Simulation summary

Crystal & Space group & Functional & Result \\
\hline
Fr2YAgI6 & Fm-3m & r²SCAN+rVV10 shifted to the HSE06 gap & refractive index at long wavelengths 2.04; electronic permittivity 4.17; refractive index at 589 nm 2.13; Abbe number 16; onset of direct absorption at 1 per μm 3.92 eV; computed onset above band gap 0.26 eV \\
C$_{13}$H$_{14}$BrNO$_4$ & C2 & r²SCAN+rVV10 shifted to the HSE06 gap & refractive index at long wavelengths 1.71; electronic permittivity 2.91; refractive index at 589 nm 1.74; birefringence at long wavelengths 0.143; birefringence at 589 nm 0.163; Abbe number 29 \\
Tl2CaFeF6 & I4/mmm & r²SCAN+U shifted to the HSE06 gap & refractive index at long wavelengths 1.76; electronic permittivity 3.10; refractive index at 589 nm 1.80; birefringence at long wavelengths 0.004; birefringence at 589 nm 0.004; onset of direct absorption at 1 per μm 5.14 eV \\
NbVO$_4$ & Cmm2 & r²SCAN+U shifted to the HSE06 gap & refractive index at long wavelengths 2.38; electronic permittivity 5.67; refractive index at 589 nm 2.55; birefringence at long wavelengths 0.309; birefringence at 589 nm 0.411; onset of direct absorption at 1 per μm 2.66 eV \\
La5O4(SeO3)2Br3 & C2/m & r²SCAN shifted to the HSE06 gap & refractive index at long wavelengths 1.95; electronic permittivity 3.81; refractive index at 589 nm 1.99; birefringence at long wavelengths 0.087; birefringence at 589 nm 0.093; Abbe number 34 \\
RbTeF$_5$ & Pnma & r²SCAN shifted to the HSE06 gap & refractive index at long wavelengths 1.53; electronic permittivity 2.35; refractive index at 589 nm 1.55; birefringence at long wavelengths 0.083; birefringence at 589 nm 0.088; Abbe number 51 \\
Bi$_2$MnTiO$_6$ & Pm & r²SCAN+U shifted to the HSE06 gap & refractive index at long wavelengths 2.24; electronic permittivity 5.02; refractive index at 589 nm 2.33; birefringence at long wavelengths 0.091; birefringence at 589 nm 0.107; onset of direct absorption at 1 per μm 3.29 eV \\
BaBOF3 & P21/c & r²SCAN shifted to the HSE06 gap & refractive index at long wavelengths 1.55; electronic permittivity 2.39; refractive index at 589 nm 1.55; birefringence at long wavelengths 0.008; birefringence at 589 nm 0.008; Abbe number 100 \\
orthorhombic Nd$_2$NiO$_4$ & Cmce & r²SCAN+U shifted to the HSE06 gap & refractive index at long wavelengths 2.11; electronic permittivity 4.47; refractive index at 589 nm 2.16; birefringence at long wavelengths 0.100; birefringence at 589 nm 0.105; Abbe number 33 \\
TlMnVF$_6$ & C2 & r²SCAN+U shifted to the HSE06 gap & refractive index at long wavelengths 1.55; electronic permittivity 2.39; refractive index at 589 nm 1.56; birefringence at long wavelengths 0.014; birefringence at 589 nm 0.015; Abbe number 45 \\
CuClF$_{10}$ & P2$_1$/c & r²SCAN+rVV10 shifted to the HSE06 gap & refractive index at long wavelengths 1.93; electronic permittivity 3.72; birefringence at long wavelengths 0.141; birefringence at 589 nm 0.257; onset of direct absorption at 1 per μm 1.90 eV; computed onset above band gap 0.08 eV \\
AgGaP2O7 & P21/c & r²SCAN shifted to the HSE06 gap & refractive index at long wavelengths 1.68; electronic permittivity 2.82; refractive index at 589 nm 1.69; birefringence at long wavelengths 0.012; birefringence at 589 nm 0.013; Abbe number 70 \\
Fe2NbV3(PO4)6 & P1 & r²SCAN+U shifted to the HSE06 gap & refractive index at long wavelengths 1.80; electronic permittivity 3.25; refractive index at 589 nm 1.86; birefringence at long wavelengths 0.079; birefringence at 589 nm 0.111; onset of direct absorption at 1 per μm 2.62 eV \\
Ca$_3$HfZr$_2$N$_6$ & C2/m & r²SCAN shifted to the HSE06 gap & refractive index at long wavelengths 2.77; electronic permittivity 7.69; refractive index at 589 nm 3.42; birefringence at long wavelengths 0.160; birefringence at 589 nm 0.223; onset of direct absorption at 1 per μm 2.12 eV \\
Ag$_3$BiSe$_3$ & R-3 & r²SCAN+rVV10 shifted to the HSE06 gap & refractive index at long wavelengths 3.73; electronic permittivity 13.9; refractive index at 589 nm 5.26; birefringence at long wavelengths 0.130; birefringence at 589 nm 0.837; onset of direct absorption at 1 per μm 1.61 eV \\
KPaN$_2$ & R-3m & r²SCAN shifted to the HSE06 gap & refractive index at long wavelengths 2.36; electronic permittivity 5.55; refractive index at 589 nm 2.48; birefringence at long wavelengths 0.370; birefringence at 589 nm 0.439; Abbe number 14 \\
TmCuS$_2$ & Pnma & r²SCAN shifted to the HSE06 gap & refractive index at long wavelengths 2.57; electronic permittivity 6.62; refractive index at 589 nm 2.76; birefringence at long wavelengths 0.118; birefringence at 589 nm 0.173; Abbe number 9.7 \\
NaBiWTeO$_8$ & I-4 & r²SCAN shifted to the HSE06 gap & refractive index at long wavelengths 2.10; electronic permittivity 4.39; refractive index at 589 nm 2.16; birefringence at long wavelengths 0.023; birefringence at 589 nm 0.024; Abbe number 24 \\
Pr$_3$ReO$_7$ & Cmcm & r²SCAN shifted to the HSE06 gap & refractive index at long wavelengths 2.23; electronic permittivity 4.96; refractive index at 589 nm 2.14; birefringence at long wavelengths 0.084; birefringence at 589 nm 0.619; onset of direct absorption at 1 per μm 1.75 eV \\
Ba$_6$PtRu$_2$O$_{12}$Cl$_2$ & P-3m1 & r²SCAN shifted to the HSE06 gap & refractive index at long wavelengths 2.02; electronic permittivity 4.08; refractive index at 589 nm 2.11; birefringence at long wavelengths 0.047; birefringence at 589 nm 0.052; onset of direct absorption at 1 per μm 2.77 eV \\
In$_2$ThSnTe$_4$ & P2/m & r²SCAN+rVV10 shifted to the HSE06 gap & refractive index at long wavelengths 3.91; electronic permittivity 15.3; refractive index at 589 nm 4.64; birefringence at long wavelengths 0.195; birefringence at 589 nm 0.828; onset of direct absorption at 1 per μm 1.20 eV \\
Mn$_{15}$O$_{28}$ & P-1 & r²SCAN+U shifted to the HSE06 gap & refractive index at long wavelengths 2.49; electronic permittivity 6.20; refractive index at 589 nm 2.98; birefringence at long wavelengths 0.451; birefringence at 589 nm 0.583; onset of direct absorption at 1 per μm 2.01 eV \\
NaMnIn2Cl5 & Cmc21 & r²SCAN+U+rVV10 shifted to the HSE06 gap & refractive index at long wavelengths 2.02; electronic permittivity 4.07; refractive index at 589 nm 2.11; birefringence at long wavelengths 0.021; birefringence at 589 nm 0.046; Abbe number 13 \\
Na2CaNpBr8 & P2/m & r²SCAN+rVV10 shifted to the HSE06 gap & refractive index at long wavelengths 1.83; electronic permittivity 3.36; refractive index at 589 nm 1.92; birefringence at long wavelengths 0.039; birefringence at 589 nm 0.027; onset of direct absorption at 1 per μm 2.39 eV \\